DFT results

WC-type ZrSe, neutral O in an interstitial position, 54-atom cell, Se-rich by DFT (r2SCAN) => defect formation energy -4.02 eV
Co2NiCuAl4 (Amm2), neutral N in an interstitial position, 32-atom cell, from the pure elements by DFT (PBEsol) => defect formation energy 1.31 eV
quadruple perovskite YV4Cu3O12, neutral missing Cu atom, 40-atom cell, from the pure elements by DFT (PBEsol) (remark: doubtful) => defect formation energy -0.21 eV
Hf4C3Ge (P63/mmc), neutral missing Hf atom (6-fold site), 48-atom cell, from the pure elements by DFT (PBEsol) (remark: doubtful) => defect formation energy 8.66 eV
Pd5Cu5B2 (F-43m), neutral missing Cu atom (14-fold site), 24-atom cell, from the pure elements by MACE-MPA-0 (machine-learned potential) => defect formation energy 0.91 eV
La3Rh2CuIn3 (P31m), neutral In-on-La antisite, 27-atom cell, from the pure elements by DFT (PBEsol) => defect formation energy 1.55 eV
MgHfNi4 (F-43m), neutral missing Mg atom, 24-atom cell, from the pure elements by N12 (remark: doubtful: it includes the strain energy of another functional's geometry) => defect formation energy 2.08 eV
NbCo2Al3 (P4/mmm), neutral Nb-on-Al antisite (8-fold site), 24-atom cell, from the pure elements by DFT (r2SCAN) => defect formation energy 1.07 eV